- amorphous InGaZnO4 with a low mass density of 5.24 g cm⁻³, O atom (neighbours Ga at 1.84 Å (which has 4 O), Zn at 1.91 Å (4 O), Zn at 1.97 Å (5 O), In at 2.63 Å (4 O); H at 2.05 Å; 2.05 Å from the defect) at an O vacancy holding one H (charge -1; as H on metal; the missing O was bonded to 1 In, 2 Ga and 1 Zn; nearest metals Zn at 1.6 Å, In at 2.0 Å, Ga at 2.3 Å, In at 3.2 Å and Ga at 3.4 Å): DFT (r2SCAN) (remark: not checked against measurements; a learned potential made the glass; it may ionize in a larger cell; metals trap two of the electrons, and in HSE06 such forms are almost never as stable as charge +1; without the cell's charged background, about 0.2 eV higher per unit of positive charge; with the core hole its sign may differ) initial-state ΔBE(O 1s) vs. the O mean in the defect-free film -0.36 eV, initial-state O 1s core-level shift (CLS) from the same atom's binding energy in the pristine structure -1.07 eV